Simulation summary

r2SCAN meta-GGA run on NaMg7V2O9F (P4/mmm) finished: total magnetic moment per atom = 0.00 Bohr magnetons per atom
r2SCAN meta-GGA run on BeZrTe (P-3m1) finished: total magnetic moment per atom = 0.00 Bohr magnetons per atom
r2SCAN meta-GGA run on Ag2SiAs2 (I-42d) finished: total magnetic moment per atom = 0.00 Bohr magnetons per atom
GGA-PBEsol run on Bi2GeO5 (Cmc2_1) finished: total magnetic moment per atom = 0.00 Bohr magnetons per atom
r2SCAN meta-GGA run on CoNi6Cu (Fm-3m) finished: total magnetic moment per atom = 0.73 Bohr magnetons per atom
r²SCAN+rVV10 run on Nd2GeSe (P4/mmm) (remark: 4f moments left out) finished: total magnetic moment per atom = 0.00 Bohr magnetons per atom
r2SCAN meta-GGA run on Ca2Hg11Pb5 (P3m1) finished: total magnetic moment per atom = 0.00 Bohr magnetons per atom
r²SCAN+U run on Pb2MoO4 (P2_1/c) finished: total magnetic moment per atom = 0.29 Bohr magnetons per atom
r2SCAN meta-GGA run on Sr6La3Ga2GeV6O27 (P-31m) (remark: the magnetic order is undecided) finished: total magnetic moment per atom = 0.16 Bohr magnetons per atom
HSE06 hybrid DFT run on Al2Si2O7 (Fdd2) finished: total magnetic moment per atom = 0.00 Bohr magnetons per atom
r2SCAN meta-GGA run on CuCo2Te4 (Fd-3m) finished: total magnetic moment per atom = 0.00 Bohr magnetons per atom
r2SCAN meta-GGA run on MnIr3Al2 (P-3m1) finished: total magnetic moment per atom = 0.00 Bohr magnetons per atom
r2SCAN meta-GGA run on neodymium aluminate perovskite (R-3c) (remark: 4f moments left out) finished: total magnetic moment per atom = 0.00 Bohr magnetons per atom
r2SCAN meta-GGA run on Mg2Re4Si5 (Ibam) finished: total magnetic moment per atom = 0.00 Bohr magnetons per atom
r2SCAN meta-GGA run on Zr6N5 (C2/m) finished: total magnetic moment per atom = 0.00 Bohr magnetons per atom
r2SCAN meta-GGA run on Ge2W3O13 (P1) finished: total magnetic moment per atom = 0.00 Bohr magnetons per atom
r2SCAN meta-GGA run on Cu5ZnSi (P4/mmm) finished: total magnetic moment per atom = 0.00 Bohr magnetons per atom
r2SCAN meta-GGA run on Pb2GeO6 (P4_2/mnm) finished: total magnetic moment per atom = 0.00 Bohr magnetons per atom
r2SCAN meta-GGA run on Ba6PtHf5O18 (R-3m) finished: total magnetic moment per atom = 0.00 Bohr magnetons per atom
HSE06 hybrid DFT run on Ba4In6O13 (Iba2) finished: total magnetic moment per atom = 0.00 Bohr magnetons per atom
r2SCAN meta-GGA run on AgHgZn2 (Cmcm) finished: total magnetic moment per atom = 0.00 Bohr magnetons per atom
r²SCAN+rVV10 run on Ag2InAlTe4 (I-4) finished: total magnetic moment per atom = 0.00 Bohr magnetons per atom
r2SCAN meta-GGA run on Mo5Ir3 (Amm2) finished: total magnetic moment per atom = 0.00 Bohr magnetons per atom
r2SCAN meta-GGA run on rhenium disilicide (P6_222) finished: total magnetic moment per atom = 0.00 Bohr magnetons per atom